Simulation summary

| crystal | space group | theory | result |
|---|---|---|---|
| BaMg9Au3 | #12 | r2SCAN | unscreened Drude plasma energy 4.15 eV; smallest principal value of unscreened ħω_p 3.77 eV; lowest plasmon frequency 9.69 eV; LSPR quality factor −ε′/ε″ (λ = 633 nm) 1.0; solar-weighted absorptance of an optically thick sample 24 %; visible transmittance T_vis at a film thickness of 10 nm 27 % |
| LaY2Rh3 | #164 | r2SCAN | unscreened Drude plasma energy 4.01 eV; lowest plasmon frequency 11.26 eV; LSPR quality factor −ε′/ε″ (λ = 633 nm) 0.18; solar-weighted absorptance of an optically thick sample 42 %; visible transmittance T_vis at a film thickness of 10 nm 38 %; width of the energy range where the principal components of Re ε differ in sign 0.00 eV |
| ScNiPtGa | #187 | r2SCAN | unscreened Drude plasma energy 4.59 eV; smallest principal value of unscreened ħω_p 3.53 eV; lowest plasmon frequency 13.88 eV; LSPR quality factor −ε′/ε″ (λ = 633 nm) 0.19; solar-weighted absorptance of an optically thick sample 41 %; visible transmittance T_vis at a film thickness of 10 nm 33 % |
| Zr3Rh5 | Cmcm | r2SCAN | unscreened Drude plasma energy 2.78 eV; smallest principal value of unscreened ħω_p 2.69 eV; lowest plasmon frequency 10.90 eV; solar-weighted absorptance of an optically thick sample 42 %; visible transmittance T_vis at a film thickness of 10 nm 19 %; width of the energy range where the principal components of Re ε differ in sign 0.00 eV |
| NiV2S4 | Fd-3m | r2SCAN | unscreened Drude plasma energy 1.52 eV; lowest plasmon frequency 21.39 eV; solar-weighted absorptance of an optically thick sample 61 %; visible transmittance T_vis at a film thickness of 10 nm 44 %; ⟨ε2^inter⟩ (800–2500 nm) 15 |
| Ca5Au2Ge2 | #64 | r2SCAN | unscreened Drude plasma energy 1.88 eV; lowest plasmon frequency 11.71 eV; solar-weighted absorptance of an optically thick sample 52 %; visible transmittance T_vis at a film thickness of 10 nm 39 %; width of the energy range where the principal components of Re ε differ in sign 0.00 eV; ⟨ε2^inter⟩ (800–2500 nm) 23 |
| HfCu2Au8 | C2/m | r2SCAN | unscreened Drude plasma energy 4.26 eV; smallest principal value of unscreened ħω_p 3.88 eV; LSPR quality factor −ε′/ε″ (λ = 633 nm) 0.46; solar-weighted absorptance of an optically thick sample 36 %; visible transmittance T_vis at a film thickness of 10 nm 24 %; width of the energy range where the principal components of Re ε differ in sign 0.00 eV |
| Sc2Fe3Al | P63/mmc | r2SCAN | unscreened Drude plasma energy 1.88 eV; smallest principal value of unscreened ħω_p 1.25 eV; lowest plasmon frequency 15.47 eV; LSPR quality factor −ε′/ε″ (λ = 633 nm) 0.13; solar-weighted absorptance of an optically thick sample 41 %; visible transmittance T_vis at a film thickness of 10 nm 22 % |